Computed values

r2SCAN with HSE06's shift predicts that amorphous B61Si28Zr11 oxide (remark: a learned potential made the glass) has a calculated Tauc gap of 6.119 eV and a refractive index at 633 nm of 1.546.

r2SCAN with HSE06's shift gives non-crystalline Sb53Te47 (remark: a learned potential made the glass; this method failed a lab check: Tauc gap, between like materials) a calculated Tauc gap of 0.445 eV.

r2SCAN with HSE06's shift predicts that amorphous Hf51Ti25Al24 oxide (remark: a learned potential made the glass) has a calculated Tauc gap of 4.171 eV and a refractive index at 633 nm of 2.084.

r2SCAN with HSE06's shift gives non-crystalline Se66Te19Ge10Sb5 (remark: a learned potential made the glass; this method failed a lab check: Tauc gap, between like materials) a calculated Tauc gap of 1.020 eV.

r2SCAN with HSE06's shift gives non-crystalline Te57As43 (remark: a learned potential made the glass; this method failed a lab check: Tauc gap, between like materials) a calculated Tauc gap of 0.741 eV.

r2SCAN with HSE06's shift predicts that non-crystalline Al2O3-SiO2-K2O (28.9 mol% Al2O3 and 19.3 mol% K2O, balance SiO2) (remark: a learned potential made the glass) has a calculated Tauc gap of 5.886 eV and a refractive index at 633 nm of 1.502.

r2SCAN with HSE06's shift predicts that non-crystalline Al2O3-HfO2-Sc2O3-SiO2 (30.1 mol% SiO2, 21.9 mol% Al2O3 and 15.1 mol% Sc2O3, balance HfO2) (remark: a learned potential made the glass) has a calculated Tauc gap of 5.922 eV and a refractive index at 633 nm of 1.835.

r2SCAN with HSE06's shift predicts that non-crystalline Te51Ge27Sb22 (remark: a learned potential made the glass; this method failed a lab check: Tauc gap, between like materials) has a calculated Tauc gap of 0.495 eV.